According to r2SCAN-D4/SMD//B3LYP-D4 with 12 explicit outer waters, the reaction [Ti(OH)4(H2O)2] + C8H6O4 ⇌ [Ti(C8H5O4)(OH)3(H2O)2] + H2O in aqueous solution (ligand, in any protonation state: phthalate) (remark: not checked against measurements, and ωB97M-V/SMD's mean absolute error on binding constants is 1.8 log units) has a decadic logarithm of K_eq at 25 °C of 7.6.

At the LDA level, Si-substituted anatase TiO2 (1 Si on Ti sites per 16 formula units) (stress-free, space group P-4m2, the ideal anatase cell's axes a ≤ b, single domain at 0 K and fixed strain) (remark: the same calculation in r2SCAN+rVV10 missed its lab check) shows a b-axis large-signal dielectric constant κ for a ±1 MV/cm field swing of 45.4, a b-axis polarization induced by an electric field of 1 MV/cm of 3.94 μC/cm2 and a stored energy density U under an electric field of 1 MV/cm along b of 1.96 J/cm³.

According to r2SCAN, an In atom (neighbours O at 2.12, 2.14, 2.15, 2.19 and 2.56 Å; H at 1.82 Å; nearest metal In at 3.13 Å; 1.82 Å from the defect) at interstitial H (charge -1; as H on metal; nearest metals In at 1.8 Å, In at 1.9 Å, Ga at 3.1 Å, In at 3.2 Å and In at 3.4 Å) in amorphous In-Ga oxide (In:Ga = 3:1) (remark: such values missed their lab check, which had only other elements; a learned potential made the glass; usually not the lowest form at this charge; includes a lasting rearrangement of the glass) has a C_Q (e²qQ/h) of ¹¹⁵In of 225 MHz and an EFG asymmetry parameter η of 0.25.

At the RPBE//rev-vdW-DF2 level, the reaction TaCp(CO)2* → Ta(CO)2* + (Cp)* on Si-terminated TaSi2(10-12) (remark: the surface itself rearranges; DFT didn't follow the whole path) shows a forward activation barrier from the adsorbed reactant of 2.73 eV.

According to PBE0-D3(BJ)//ωB97X-D3(BJ), the gas-phase ligand exchange Cu(Me-amd) + SiH3N(CH3)2 → Cu(N(CH3)2) + SiH3N(C(CH3)(NCH3))(CH3) (Me-amd: N,N'-dimethylacetamidinate) (remark: not checked against measurements) has a TS enthalpy at 298 K relative to separated reactants (singlet pathway, step 1 of 2) of -85.3 kJ/mol.

At the scalar-relativistic r2SCAN level, a free pair of neutral zinc and thallium atoms (lowest electronic state found, spin-unrestricted) shows a difference between the numbers of majority- and minority-spin electrons at 0.35 Å of 3, a difference between the numbers of majority- and minority-spin electrons at 0.45 Å of 1, a difference between the numbers of majority- and minority-spin electrons at 0.5 Å of 1, a difference between the numbers of majority- and minority-spin electrons at 0.6 Å of 1, a difference between the numbers of majority- and minority-spin electrons at 0.7 Å of 1 and a difference between the numbers of majority- and minority-spin electrons at 0.8 Å of 1.

According to LAK ΔSCF on r2SCAN geometries, an O atom (neighbours In at 2.10 Å (which has 5 O), In at 2.18 Å (6 O), In at 2.25 Å (5 O), In at 2.32 Å (5 O); 1.45 Å from the defect) at an O vacancy holding one H (charge -1; as H on metal; the missing O was bonded to 3 In and 1 Zn; nearest metals Zn at 1.7 Å, In at 2.1 Å, In at 2.4 Å, In at 2.5 Å and In at 3.5 Å) in amorphous In-Ga-Zn oxide (In:Ga:Zn = 3:1:2) (remark: not checked against measurements; a learned potential made the glass; it may ionize in a larger cell; metals trap two of the electrons, and in HSE06 such forms are almost never as stable as charge +1; without the cell's charged background, about 0.2 eV higher per unit of positive charge) has an O 1s XPS binding energy shift vs. the mean over O atoms in the defect-free film of -0.54 eV.

According to HSE06, Al on Mo's site in 2H-MoS2 (P63/mmc) has an Al–S nearest-neighbour bond length for charge 0 of 2.39 Å, an off-centre displacement of the Al atom at charge 0 of 0.02 Å, an Al–S nearest-neighbour bond length for charge -2 of 2.37 Å and an off-centre displacement of the Al atom at charge -2 of 0.02 Å.